DFT-r2SCAN run on rhombohedral Al3Ga2 (R-3m) finished: ρ_ph(300 K) in the ab plane = 5.261 μΩ-cm, phonon-limited electrical resistivity ρ_c at room temperature = 4.788 μΩ-cm, electron-phonon mass enhancement parameter λ = 0.698, conduction-electron mean free path at room temperature = 11.54 nm
DFT-HSE06 run on trigonal Zn2Pt (P-3m1) finished: formation energy = -0.33 eV atom⁻¹
DFT-r2SCAN run on tetragonal Bi3GaIn2 (I-4m2) (remark: metallic, and in good metals electrons carry most of the heat; the lattice part leaves out scattering by electrons, so may be too high) finished: wavenumber of the lowest-lying optical phonon at the Brillouin zone centre (negative if imaginary) = 26.32 cm^-1, mean κ_lat (T = 300 K) = 5.246 W/mK, phonon thermal conductivity κ_ph in the plane normal to c at room temperature = 5.631 W/mK, phonon thermal conductivity along the c-axis at room temperature = 4.477 W/mK, directionally averaged lattice thermal conductivity at room temperature without isotope scattering = 5.257 W/mK
PET-OMat-S (machine-learned potential) run on tetragonal Al4Ru5Ta (P4/mmm) finished: V/N = 14.1 Å^3/atom